gas-phase ligand exchange B(CH3)3 + Si(CH3)3(N(CH3)2) → B(CH3)2(N(CH3)2) + Si(CH3)4 by transition-state theory with Eckart tunneling on PBE0-D3(BJ)//ωB97X-D3(BJ) (remark: not checked against measurements) -> log₁₀ of the second-order rate constant (cm³ molecule⁻¹ s⁻¹) in the infinite-pressure limit at 100 °C -37.3, log₁₀ of the second-order rate constant (cm³ molecule⁻¹ s⁻¹) in the infinite-pressure limit at 200 °C -33.0, log₁₀ of the second-order rate constant (cm³ molecule⁻¹ s⁻¹) in the infinite-pressure limit at 300 °C -30.1, log₁₀ of the second-order rate constant (cm³ molecule⁻¹ s⁻¹) in the infinite-pressure limit at 400 °C -28.1
MoBr4 + SiH2Cl2 → MoHBr3 + SiHBrCl2 (gas-phase ligand exchange) by transition-state theory with Eckart tunneling on r2SCAN-D4//ωB97X-D3(BJ) (remark: not checked against measurements; part of the path wasn't followed, so the barrier may be higher) -> log₁₀ of the second-order rate constant (cm³ molecule⁻¹ s⁻¹) in the infinite-pressure limit at 100 °C -27.5, log₁₀ of the second-order rate constant (cm³ molecule⁻¹ s⁻¹) in the infinite-pressure limit at 200 °C -24.8, log₁₀ of the second-order rate constant (cm³ molecule⁻¹ s⁻¹) in the infinite-pressure limit at 300 °C -23.0, log₁₀ of the second-order rate constant (cm³ molecule⁻¹ s⁻¹) in the infinite-pressure limit at 400 °C -21.7
gas-phase abstraction Rh(MeCp)(chd) + OH → Rh(cyclo[CH2CHCHCHCHCH])(MeCp) + H2O, chd: 1,3-cyclohexadiene by transition-state theory with Eckart tunneling on PW6B95-D3(BJ)//ωB97X-D3(BJ) (remark: not checked against measurements; in ωB97M-V at 300 °C it's limited by collisions, so only an upper bound; part of the path wasn't followed, so the barrier may be higher; overstated, as the saddle lies below the reactants) -> log₁₀ of the second-order rate constant (cm³ molecule⁻¹ s⁻¹) in the infinite-pressure limit at 100 °C -9.3, log₁₀ of the second-order rate constant (cm³ molecule⁻¹ s⁻¹) in the infinite-pressure limit at 200 °C -9.2, log₁₀ of the second-order rate constant (cm³ molecule⁻¹ s⁻¹) in the infinite-pressure limit at 300 °C -9.2, log₁₀ of the second-order rate constant (cm³ molecule⁻¹ s⁻¹) in the infinite-pressure limit at 400 °C -9.2
the gas-phase protolysis MoClF5 + HCl → MoCl2F4 + HF by transition-state theory with Eckart tunneling on PW6B95-D3(BJ)//ωB97X-D3(BJ) (remark: the same calculation in ωB97M-V missed its lab check on rates) -> log₁₀ of the second-order rate constant (cm³ molecule⁻¹ s⁻¹) in the infinite-pressure limit at 100 °C -26.0, log₁₀ of the second-order rate constant (cm³ molecule⁻¹ s⁻¹) in the infinite-pressure limit at 200 °C -23.3, log₁₀ of the second-order rate constant (cm³ molecule⁻¹ s⁻¹) in the infinite-pressure limit at 300 °C -21.5, log₁₀ of the second-order rate constant (cm³ molecule⁻¹ s⁻¹) in the infinite-pressure limit at 400 °C -20.3